crystal & symmetry & system & method & remark & result \\
\hline
NbFe4B2 & Cmmm, no. 65 & - & HSE12s & - & electronic density of states near the Fermi level (within about 0.2 eV) 0.382 states/eV per atom \\
marcasite-type NiSe2 & Pnnm, no. 58 & (001)-oriented surface, d_slab = 5.4 Å & DFT-PBEsol & - & surface energy γ 0.5 J m⁻² \\
CoPd2 & I4/mmm, no. 139 & (001)-oriented surface, d_slab = 16.6 Å & DFT-r2SCAN & - & magnetization M 0.9 μB/atom \\
Li3CuCl4 & R3m, no. 160 & (11-20)-oriented surface, d_slab = 5.7 Å & HLE16 & - & EA 2.8 eV \\
TiNbGe & P4/nmm, no. 129 & (101)-oriented surface, d_slab = 9.7 Å & WC & - & electronic density of states near the Fermi level (within about 0.2 eV) 0.979 states/eV per atom \\
ScZrCoZn & F-43m & Hf substituting for Zr, 25% Hf & WC & - & electronic density of states near the Fermi level (within about 0.4 eV) 0.807 states/eV per atom \\
AuAg2GeSe4 & I-4 & Cd substituting for Ag (site 2 of 2), 1 in 8 & OFR2 & doubtful: it includes the strain energy of another functional's geometry & ΔE_sub -1.1 eV \\
In2Sb2Se3Te3 & C2/m, no. 12 & - & rVV10 & - & electronic density of states near the Fermi level (within about 0.2 eV) 0.366 states/eV per atom; modulus of rigidity (Hill average) 15.55 GPa; E_VRH 40.77 GPa; polycrystalline Poisson's ratio ν (Hill average) 0.311 \\